## orthorhombic Ni2InSb (Pmn2_1), (100) surface plane, film thickness 5.8 Å
GGA-PBEsol results
surface energy: 1.29 J/m2

## anti-CdCl2-type Cs2O (R-3m), (11-20) surface, 6.2 Å film
r²SCAN results
surface energy: 0.24 J/m2

## monoclinic ordered W0.4Mo0.6 (C2/m), (100) surface plane, film thickness 12.8 Å
GGA-PBE results
remark: doubtful: it includes the strain energy of another functional's geometry
surface energy: 3.08 J/m2

## hexagonal ZrMoN2 (P-6m2), (11-20) surface plane, film thickness 7.5 Å
LDA results
remark: doubtful: it includes the strain energy of another functional's geometry
surface energy: 2.18 J/m2